- Bi4Se3(0001) [R-3m] on ThGe(100) [Fm-3m]: r²SCAN+rVV10 W_sep 0.901 J m-2, shortest nearest-neighbor distance across the interface 2.42 Å, contact potential difference 0.968 eV
- Zn0.1875Cd0.8125S/In0.1875Al0.8125As heterostructure on a (110) InP substrate: HSE06 + SOC (remark: this method failed a lab check: barrier for electrons) conduction-band edge of In0.1875Al0.8125As above that of Zn0.1875Cd0.8125S 0.841 eV
- Fd-3m Si(110) on Pnma SrIn2O4(001), fit 3: r²SCAN+rVV10 W_sep 1.97 J m-2, shortest nearest-neighbor distance across the interface 1.70 Å, dipole potential step across the interface 1.85 eV
- K3P(0001) [P63/mmc]/Al2O3(0001) [R-3c] stack: r²SCAN+rVV10 with HSE06 band edges valence-band edge of K3P above that of Al2O3 3.87 eV, conduction-band edge of K3P above that of Al2O3 -3.45 eV